First-principles data

We ran r2SCAN+rVV10 on S1 Tl1 (P2_1/c) and found that its density is 6.96 g/cm³, its energy above competing phases is 51 meV/atom and its cohesive energy is 2.99 eV/atom. Experiment gives S1 Tl1 (tetragonal, I4/mcm) a density of 7.61 g/cm³.
We ran r2SCAN+U+rVV10 on Cl6 Cr2 Cs1 Tl1 (Cc) and found that its calculated least direct gap is 0.87 eV.
We ran r2SCAN+U on gamma-Co2SiO4 and found that its density is 5.15 g/cm³ and its energy above competing phases is 25 meV/atom. Measurements on it find a density of 5.174 g/cm³ (spinel, from X-ray cell).
We ran r2SCAN+D4 on Br1 Cl1 (Cmcm) and found that its density is 3.27 g/cm³ and its energy above competing phases is -10 meV/atom.
When S3 Sn1 Tl4 (I4/mcm) is calculated with r2SCAN+rVV10, the density is 8.31 g/cm³, the energy above competing phases is 89 meV/atom, the cohesive energy is 3.12 eV/atom and the states at Fermi level is 0.00 per eV per atom. Experimentally, S3 Sn1 Tl4 (tetragonal, P4/ncc) has a density of 7.84 g/cm³.
We ran r²SCAN on Ni2CoGa (I4/mmm) and found that its density is 9.11 g/cm³, its energy above competing phases is 65 meV/atom, its cohesive energy is 4.40 eV/atom and its states at Fermi level is 0.37 per eV per atom.
We ran r²SCAN on F8 Pt1 Rh1 (C2) and found that its calculated band gap is 0.46 eV.
We ran r2SCAN+rVV10 on Ba1 Li2 Sb2 (I4/mmm) and found that its net magnetic moment is 0.00 μB per atom.